Calculated properties

formula & space group & system & method & result \\
\hline
Sn₂TiSe₆ & P-3m1, #164 & Bi replacing Sn, 1 in 8 & PBE+D3(BJ) & lattice constant a 3.765 Å; lattice constant c 17.81 Å; mean distance from the doped site to its 6 nearest neighbours 2.827 Å; change in volume per atom 0.317 % \\
GeSi11 & P3m1 & Al substituting for Ge, 1 in 4 & LDA & lattice constant a 3.821 Å; lattice constant c 19.02 Å; mean distance from the doped site to its 4 nearest neighbours 2.403 Å; change in volume per atom 0.277 % \\
lanthanum hexaboride & Pm-3m, #221 & Ca replacing La, 1 in 8 & r2SCAN & lattice constant a 4.150 Å; mean distance from the doped site to its 24 nearest neighbours 3.045 Å; change in volume per atom -0.145 % \\
VTi₂HfO₈ & Pm, #6 & Ta replacing Ti (site 2 of 2), 1 in 4 & PBEsol & lattice constant a 6.177 Å; lattice constant b 3.874 Å; lattice constant c 8.843 Å; mean distance from the doped site to its 5 nearest neighbours 1.934 Å; change in volume per atom 2.990 % \\